We ran transition-state theory on optB88-vdW//r2SCAN+rVV10 on tetrakis(tert-butoxo)hafnium adsorbed on a full inhibitor layer of acetic acid (bound by AcOH + OH* → C2H3O2* + H2O; 6.7 per nm²), less one molecule per cell, on a-HfO2 (6.7 OH/nm²) (slab cell with a surface area of 1.19 nm²) (remark: not checked against measurements; crowded by its periodic images; one patch of a glass that a learned potential made; with estimated vibrations) and found that its kB T² d ln k_des/dT for molecular desorption at 250 °C is 1.36 eV, its log10 of the molecular desorption rate constant in s⁻¹ at 150 °C is 6.0, its log10 of the molecular desorption rate constant in s⁻¹ at 250 °C is 9.1 and its log10 of the molecular desorption rate constant in s⁻¹ at 350 °C is 11.2.
We ran transition-state theory on optB88-vdW//r2SCAN+rVV10 on pinacolborane adsorbed on pristine TiN(100) (slab cell with a surface area of 1.16 nm²) (remark: not checked against measurements) and found that its kB T² d ln k_des/dT for molecular desorption at 250 °C is 1.53 eV, its log10 of the molecular desorption rate constant in s⁻¹ at 150 °C is 0.1, its log10 of the molecular desorption rate constant in s⁻¹ at 250 °C is 3.7, its log10 of the molecular desorption rate constant in s⁻¹ at 350 °C is 6.0 and its log10 of the molecular desorption rate constant in s⁻¹ at 450 °C is 7.7.
When bis(ethylcyclopentadienyl)ruthenium adsorbed on a full inhibitor layer of butyl(dimethylamino)dimethylsilane (bound by SiMe2(nBu)(NMe2) + H* → SiC6H15* + C2H7N; 0.7 per nm²) on methylated amorphous SiO2 (a model of SiOCH), with 2.8 Si-CH3 and 1.4 OH per nm² (1.45 nm² cell) is calculated with transition-state theory on ωB97M-V//r2SCAN+rVV10 (remark: not checked against measurements; one patch of a glass that a learned potential made; the slab may have a lower form; with estimated vibrations), the kB T² d ln k_des/dT for molecular desorption at 250 °C is 0.68 eV, the log10 of the molecular desorption rate constant in s⁻¹ at 150 °C is 10.1, the log10 of the molecular desorption rate constant in s⁻¹ at 250 °C is 11.7 and the log10 of the molecular desorption rate constant in s⁻¹ at 350 °C is 12.7.
When Mo(CO)6 adsorbed on a full inhibitor layer of 1,3-dimethylimidazol-2-ylidene (bound by IMe → IMe*; 0.9 per nm²) on a-Al2O3 (7.2 OH/nm²) (slab cell with a surface area of 1.11 nm²) is calculated with transition-state theory on optB88-vdW//r2SCAN+rVV10 (remark: not checked against measurements; one patch of a glass that a learned potential made; the slab has a lower form; with estimated vibrations), the kB T² d ln k_des/dT for molecular desorption at 250 °C is 0.89 eV, the log10 of the molecular desorption rate constant in s⁻¹ at 150 °C is 5.8, the log10 of the molecular desorption rate constant in s⁻¹ at 250 °C is 7.8 and the log10 of the molecular desorption rate constant in s⁻¹ at 350 °C is 9.2.
We ran transition-state theory on rev-vdW-DF2//r2SCAN+rVV10 on tetrakis(dimethylamido)molybdenum adsorbed on a full inhibitor layer of butanethiol (bound by BuSH → C4H9* + S* + ½ H2; 2.7 per nm²), less one molecule per cell, on bare W(110) (1.48 nm² cell) (remark: not checked against measurements; it binds more strongly between the inhibitors; its electronic state is in doubt; rates may be too high at low temperature; with estimated vibrations) and found that its kB T² d ln k_des/dT for molecular desorption at 250 °C is 0.96 eV, its log10 of the molecular desorption rate constant in s⁻¹ at 150 °C is 7.1, its log10 of the molecular desorption rate constant in s⁻¹ at 250 °C is 9.4 and its log10 of the molecular desorption rate constant in s⁻¹ at 350 °C is 10.8.
When MoO2Cl2 adsorbed on a full inhibitor layer of ethanol (bound by EtOH → C2H5O* + ½ H2; 5.7 per nm²) on bare Ru(0001) (1.57 nm² cell) is calculated with transition-state theory on optB88-vdW//r2SCAN+rVV10 (remark: not checked against measurements; the adsorbed precursor is ionized, so this holds only at about one per cell; with estimated vibrations), the kB T² d ln k_des/dT for molecular desorption at 400 °C is 0.66 eV, the log10 of the molecular desorption rate constant in s⁻¹ at 250 °C is 10.0, the log10 of the molecular desorption rate constant in s⁻¹ at 400 °C is 11.5 and the log10 of the molecular desorption rate constant in s⁻¹ at 550 °C is 12.3.
We ran transition-state theory on HSE06-D3(BJ)//r2SCAN+rVV10 on aniline adsorbed on amorphous TiO2 with 4.1 OH per nm² (1.46 nm² cell) (remark: not checked against measurements; one patch of a glass that a learned potential made) and found that its kB T² d ln k_des/dT for molecular desorption at 250 °C is 1.32 eV, its log10 of the molecular desorption rate constant in s⁻¹ at 150 °C is 2.2, its log10 of the molecular desorption rate constant in s⁻¹ at 250 °C is 5.2, its log10 of the molecular desorption rate constant in s⁻¹ at 350 °C is 7.2 and its log10 of the molecular desorption rate constant in s⁻¹ at 450 °C is 8.7.
We ran transition-state theory on optB88-vdW//r2SCAN+rVV10 on (diisopropylamino)silane adsorbed on amorphous Si3N4 with 4.3 NH2 and 4.3 NH per nm² (1.16 nm² cell) (remark: not checked against measurements; one patch of a glass that a learned potential made; the slab has a lower form) and found that its kB T² d ln k_des/dT for molecular desorption at 250 °C is 0.70 eV, its log10 of the molecular desorption rate constant in s⁻¹ at 150 °C is 9.4, its log10 of the molecular desorption rate constant in s⁻¹ at 250 °C is 11.0, its log10 of the molecular desorption rate constant in s⁻¹ at 350 °C is 12.1 and its log10 of the molecular desorption rate constant in s⁻¹ at 450 °C is 12.8.
When bis(ethylcyclopentadienyl)ruthenium adsorbed on a full inhibitor layer of (dimethylamino)trimethylsilane (bound by SiMe3(NMe2) + H* → SiC3H9* + C2H7N; 2.7 per nm²), less one molecule per cell, on amorphous WO3 with 4.1 × 10¹⁴ OH/cm² (model of W native oxide) (slab cell with a surface area of 1.46 nm²) is calculated with transition-state theory on optB88-vdW//r2SCAN+rVV10 (remark: not checked against measurements; one patch of a glass that a learned potential made; with estimated vibrations), the kB T² d ln k_des/dT for molecular desorption at 250 °C is 1.07 eV, the log10 of the molecular desorption rate constant in s⁻¹ at 150 °C is 5.5, the log10 of the molecular desorption rate constant in s⁻¹ at 250 °C is 8.0 and the log10 of the molecular desorption rate constant in s⁻¹ at 350 °C is 9.6.
We ran transition-state theory on optB88-vdW//r2SCAN+rVV10 on HfCl4 adsorbed on a full inhibitor layer of (dimethylamino)trimethylsilane (bound by SiMe3(NMe2) + H* → SiC3H9* + C2H7N; 2.8 per nm²), less one molecule per cell, on Cu2O(100) with 5.6 bridging OH per nm² (a model of copper's native oxide) (1.43 nm² cell) (remark: not checked against measurements; with estimated vibrations) and found that its kB T² d ln k_des/dT for molecular desorption at 250 °C is 1.59 eV, its log10 of the molecular desorption rate constant in s⁻¹ at 150 °C is -0.9, its log10 of the molecular desorption rate constant in s⁻¹ at 250 °C is 2.7 and its log10 of the molecular desorption rate constant in s⁻¹ at 350 °C is 5.1.
When HfCl4 adsorbed on a full inhibitor layer of methanethiol (bound by MeSH → CH3S* + ½ H2; 6.1 per nm²), less one molecule per cell, on bare Cu(111) (1.48 nm² cell) is calculated with transition-state theory on rev-vdW-DF2//r2SCAN+rVV10 (remark: not checked against measurements; the inhibitors move aside, over an unknown barrier; with estimated vibrations), the kB T² d ln k_des/dT for molecular desorption at 250 °C is 1.47 eV, the log10 of the molecular desorption rate constant in s⁻¹ at 150 °C is -0.7, the log10 of the molecular desorption rate constant in s⁻¹ at 250 °C is 2.7 and the log10 of the molecular desorption rate constant in s⁻¹ at 350 °C is 4.9.